Simulation summary

intermetallic MgPt2Pd8 (P-1, No. 2), neutral vacant Pd site (site 4 of 4), 33-atom cell by PBEsol => D(E) averaged from about 0.4 eV below to about 0.4 eV above EF 1.274 states/eV per atom
CaMg4Pd2 (P42/mnm), Sn substituting for Mg, 1 in 16 by HSE06 => D(E) averaged from about 0.4 eV below to about 0.4 eV above EF 0.340 states/eV per atom
intermetallic MgAg2Ga5 (Pbam, No. 55) by GAM => D(E) averaged from about 0.4 eV below to about 0.4 eV above EF 0.321 states/eV per atom
A15 W by vdW-DF-cx => D(E) averaged from about 0.4 eV below to about 0.4 eV above EF 0.437 states/eV per atom
Ca2Ru2O7 (I41/amd), As substituting for Ru, 1 in 8 by HSE06 (remark: doubtful: the cells may differ in a second way, such as a distortion that only some of them made, so their differences needn't come from the stated change) => D(E) averaged from about 0.4 eV below to about 0.4 eV above EF 0.315 states/eV per atom
intermetallic MgLa3Bi5 (P6_3/mcm, No. 193) by r2SCAN => D(E) averaged from about 0.4 eV below to about 0.4 eV above EF 0.565 states/eV per atom
intermetallic Pd4AuIn3 (P4/mmm, No. 123), neutral Au on the In site (site 2 of 3), 32-atom cell by PBEsol => D(E) averaged from about 0.4 eV below to about 0.4 eV above EF 0.366 states/eV per atom
V3Co4Ga (Fmmm) by PBEsol (remark: doubtful: it relaxed to a cell whose proportions differ from the given one's by over 8%) => D(E) averaged from about 0.4 eV below to about 0.4 eV above EF 0.972 states/eV per atom, spin polarization near the Fermi level 44.45 %, maximum atom-resolved spin moment 1.037 μ_B
TiNi2Al3 (P4/mmm), Ta substituting for Ti, 1 in 4 by r2SCAN => D(E) averaged from about 0.4 eV below to about 0.4 eV above EF 0.480 states/eV per atom
intermetallic CaMg6La (P-6m2, No. 187), Pb-on-Mg substitution (site 1 of 2), 1 in 36 by EV93 => D(E) averaged from about 0.4 eV below to about 0.4 eV above EF 0.719 states/eV per atom
PS2Y3 (C2/m, No. 12) by PBEsol => D(E) averaged from about 0.4 eV below to about 0.4 eV above EF 0.354 states/eV per atom
Fe2CoGaC (P2/m), Zn substituting for Ga, 1 in 6 by HSE06 (remark: doubtful: the cell isn't fully relaxed) => D(E) averaged from about 0.4 eV below to about 0.4 eV above EF 0.274 states/eV per atom, spin polarization near the Fermi level 2.82 %, net magnetic moment of the simulation cell (spin only) 40.14 μ_B, maximum atom-resolved spin moment 2.765 μ_B
Mg2ZrRh4Ge (P4/mmm), Hf substituting for Zr, 1 in 4 by r2SCAN => D(E) averaged from about 0.4 eV below to about 0.4 eV above EF 0.274 states/eV per atom
molybdenum boride (Mo3B2) (P4/mbm, No. 127), Mg-on-Mo substitution (12-fold site), 1 in 18 by PBEsol => D(E) averaged from about 0.4 eV below to about 0.4 eV above EF 0.489 states/eV per atom
alpha-BW by r2SCAN => D(E) averaged from about 0.4 eV below to about 0.4 eV above EF 0.295 states/eV per atom
In2GaTe3 (P-3m1), neutral In vacancy, 24-atom cell by r2SCAN => D(E) averaged from about 0.4 eV below to about 0.4 eV above EF 0.381 states/eV per atom
Ge3La2Pd4Si (P-4m2, No. 115), neutral vacant Pd site (site 1 of 3), 30-atom cell by PBEsol => D(E) averaged from about 0.4 eV below to about 0.4 eV above EF 0.561 states/eV per atom
nickel aluminum oxide (NiAl2O4) (I4_1/amd, No. 141), Cl-on-O substitution, 1 in 16 by LDA => D(E) averaged from about 0.4 eV below to about 0.4 eV above EF 0.452 states/eV per atom, spin polarization near the Fermi level -92.10 %, net magnetic moment of the simulation cell (spin only) 6.991 μ_B, maximum atom-resolved spin moment 1.489 μ_B
intermetallic MgTiCu4 (F-43m, No. 216), Zr-on-Ti substitution, 1 in 4 by HSE06 => D(E) averaged from about 0.4 eV below to about 0.4 eV above EF 0.436 states/eV per atom
TiMo3Se7Te (P1) by HSE06+D3(BJ) => D(E) averaged from about 0.4 eV below to about 0.4 eV above EF 0.191 states/eV per atom
intermetallic Ta5W4Pd (P4/mmm, No. 123), neutral Ta on the W site (8-fold site), 40-atom cell by r2SCAN => D(E) averaged from about 0.4 eV below to about 0.4 eV above EF 0.740 states/eV per atom
Ba3NbFe2O9 (P-3m1), neutral Fe vacancy, 30-atom cell by r2SCAN+rVV10 (remark: doubtful: the average over energy may be far from the value at the Fermi level itself, and can even change the other way) => D(E) averaged from about 0.4 eV below to about 0.4 eV above EF 0.137 states/eV per atom, spin polarization near the Fermi level 41.57 %
tungsten titanium molybdenum telluride (W2TiMoTe8) (Pmm2, No. 25), neutral Te on the W site (site 1 of 2), 24-atom cell by r2SCAN+rVV10 => D(E) averaged from about 0.4 eV below to about 0.4 eV above EF 0.537 states/eV per atom
Nb5Ir4Rh (P4/mmm), Pt substituting for Rh, 1 in 4 by r2SCAN+SOC => D(E) averaged from about 0.4 eV below to about 0.4 eV above EF 0.798 states/eV per atom